Experimentally, Ca4Si3O9(OH)2 (foshagite, P-1) has a refractive index of 1.598 (at 589 nm, greatest principal value). When Ca4Si3O9(OH)2 (space group Ama2) is calculated with r²SCAN shifted to the HSE06 gap, the long-wavelength limit of the optical refractive index n∞ is 1.63, the electronic contribution to the dielectric constant is 2.67, the refractive index at 589 nm is 1.65, the Δn (long-wavelength limit) is 0.003, the birefringence at 589 nm is 0.003 and the constringence is 68.

When orthorhombic sodium uranium molybdenum oxide Na2UMo2O10 (space group P2_12_12_1, #19) is calculated with r²SCAN shifted to the HSE06 gap, the long-wavelength limit of the optical refractive index n∞ is 1.85, the electronic contribution to the dielectric constant is 3.42, the refractive index at 589 nm is 1.89, the Δn (long-wavelength limit) is 0.008, the birefringence at 589 nm is 0.025 and the constringence is 27.

We ran r²SCAN+U shifted to the HSE06 gap on monoclinic dysprosium molybdenum oxide Dy5Mo2O12 (space group C2, #5) and found that its long-wavelength limit of the optical refractive index n∞ is 2.21, its electronic contribution to the dielectric constant is 4.90, its refractive index at 589 nm is 2.47, its Δn (long-wavelength limit) is 0.221, its birefringence at 589 nm is 0.713 and its photon energy at which the direct absorption coefficient reaches 1 μm⁻¹ is 1.73 eV.

When tetragonal niobium molybdenum oxide NbMo2O6 (space group P4_2nm, #102) is calculated with r²SCAN+U shifted to the HSE06 gap, the long-wavelength limit of the optical refractive index n∞ is 2.76, the electronic contribution to the dielectric constant is 7.63, the refractive index at 589 nm is 1.86, the Δn (long-wavelength limit) is 0.150, the birefringence at 589 nm is 1.036 and the photon energy at which the direct absorption coefficient reaches 1 μm⁻¹ is 1.25 eV.

When Rb3Tm3ThTe8 (space group R-3m) is calculated with r²SCAN+rVV10 shifted to the HSE06 gap, the long-wavelength limit of the optical refractive index n∞ is 2.50, the electronic contribution to the dielectric constant is 6.23, the refractive index at 589 nm is 2.84, the Δn (long-wavelength limit) is 0.209, the birefringence at 589 nm is 0.405 and the photon energy at which the direct absorption coefficient reaches 1 μm⁻¹ is 2.58 eV.

We ran r²SCAN+rVV10 shifted to the HSE06 gap on AgS2O6Cl2 (space group P-1) and found that its long-wavelength limit of the optical refractive index n∞ is 1.81, its electronic contribution to the dielectric constant is 3.26, its refractive index at 589 nm is 2.41, its Δn (long-wavelength limit) is 0.289, its birefringence at 589 nm is 1.429 and its photon energy at which the direct absorption coefficient reaches 1 μm⁻¹ is 2.18 eV.

When triclinic C18H12O14Y2 (space group P-1, #2) is calculated with r²SCAN+rVV10 shifted to the HSE06 gap, the long-wavelength limit of the optical refractive index n∞ is 1.73, the electronic contribution to the dielectric constant is 2.98, the refractive index at 589 nm is 1.76, the Δn (long-wavelength limit) is 0.197, the birefringence at 589 nm is 0.230 and the constringence is 25.

We ran r²SCAN+U shifted to the HSE06 gap on monoclinic InVSbO6 (space group C2/c, #15) and found that its long-wavelength limit of the optical refractive index n∞ is 2.12, its electronic contribution to the dielectric constant is 4.49, its refractive index at 589 nm is 2.21, its Δn (long-wavelength limit) is 0.177, its birefringence at 589 nm is 0.234 and its constringence is 10.

We ran r²SCAN+rVV10 shifted to the HSE06 gap on C5H5CuIN3O (space group C2/c) and found that its long-wavelength limit of the optical refractive index n∞ is 1.98, its electronic contribution to the dielectric constant is 3.91, its refractive index at 589 nm is 2.11, its Δn (long-wavelength limit) is 0.257, its birefringence at 589 nm is 0.467 and its photon energy at which the direct absorption coefficient reaches 1 μm⁻¹ is 1.60 eV.

When Ce4ThO10 (space group I4/m) is calculated with r²SCAN shifted to the HSE06 gap, the long-wavelength limit of the optical refractive index n∞ is 2.34, the electronic contribution to the dielectric constant is 5.45, the refractive index at 589 nm is 2.46, the Δn (long-wavelength limit) is 0.001, the birefringence at 589 nm is 0.001 and the constringence is 14.

When Sr4BiO(PO4)3 (space group P21/m) is calculated with r²SCAN shifted to the HSE06 gap, the long-wavelength limit of the optical refractive index n∞ is 1.75, the electronic contribution to the dielectric constant is 3.06, the refractive index at 589 nm is 1.77, the Δn (long-wavelength limit) is 0.036, the birefringence at 589 nm is 0.039 and the constringence is 48.

When C11H17N5O5 (space group C2) is calculated with r²SCAN+rVV10 shifted to the HSE06 gap, the long-wavelength limit of the optical refractive index n∞ is 1.71, the electronic contribution to the dielectric constant is 2.93, the refractive index at 589 nm is 1.75, the Δn (long-wavelength limit) is 0.283, the birefringence at 589 nm is 0.336 and the constringence is 23.

When triclinic C26H30Co2N16O6 (space group P-1, #2) is calculated with r²SCAN+rVV10 shifted to the HSE06 gap, the long-wavelength limit of the optical refractive index n∞ is 1.82, the electronic contribution to the dielectric constant is 3.30, the refractive index at 589 nm is 2.07, the Δn (long-wavelength limit) is 0.236, the birefringence at 589 nm is 0.573 and the photon energy at which the direct absorption coefficient reaches 1 μm⁻¹ is 2.11 eV.

When cubic Na4Ga3Si3O12Br (space group P-43n, #218) is calculated with r²SCAN shifted to the HSE06 gap, the long-wavelength limit of the optical refractive index n∞ is 1.54, the electronic contribution to the dielectric constant is 2.36, the refractive index at 589 nm is 1.55, the constringence is 54, the photon energy at which the direct absorption coefficient reaches 1 μm⁻¹ is 5.76 eV and the calculated blueshift of the absorption onset from the bandgap is 0.07 eV.

When triclinic C15H14O4S (space group P-1, #2) is calculated with r²SCAN+rVV10 shifted to the HSE06 gap, the long-wavelength limit of the optical refractive index n∞ is 1.78, the electronic contribution to the dielectric constant is 3.15, the refractive index at 589 nm is 1.83, the Δn (long-wavelength limit) is 0.217, the birefringence at 589 nm is 0.246 and the constringence is 18.

When orthorhombic ordered BiTe0.5S2.5 (space group Cmcm, #63) is calculated with r²SCAN shifted to the HSE06 gap+SOC, the long-wavelength limit of the optical refractive index n∞ is 3.92, the electronic contribution to the dielectric constant is 15.3, the refractive index at 589 nm is 3.48, the Δn (long-wavelength limit) is 2.114, the birefringence at 589 nm is 0.487 and the photon energy at which the direct absorption coefficient reaches 1 μm⁻¹ is 0.78 eV.